Computed values

Formula & Case & Functional & Remark & Result \\
\hline
wurtzite GaN & point defect Ir$_{Ga}$, lowest-energy structure taken separately for each charge & HSE06 hybrid DFT & not checked against measurements & lowest eigenvalue of the elastic dipole tensor in charge state +1, with the Fermi level at the VBM (positive for lattice expansion) -0.3 eV; intermediate principal component of the defect elastic dipole in charge state +1, Fermi energy at the valence-band maximum, positive for a defect that expands the host 4.3 eV; largest eigenvalue of the defect force-dipole tensor at charge +1, with the Fermi level at the valence band edge (positive when the defect expands the lattice) 10.8 eV \\
loss of one H atom from adsorbed NH$_{3}$ to the Rh(111) surface, leaving NH$_{2}$* and H*, at a PF$_{3}$ precoverage of 3.0 per nm² & cell cross-section 1.01 nm^2 & harmonic transition-state theory on optB88-vdW//rev-vdW-DF2 & the same calculation in rev-vdW-DF2 missed its lab check on clean surfaces' barriers & lg(k$_{fwd}$/s⁻¹) at 200 °C -1.5; lg(k$_{fwd}$/s⁻¹) at 300 °C 0.9; lg(k$_{fwd}$/s⁻¹) at 400 °C 2.6; lg(k$_{rev}$/s⁻¹) at 300 °C, site-normalised, unit coverages 3.0 \\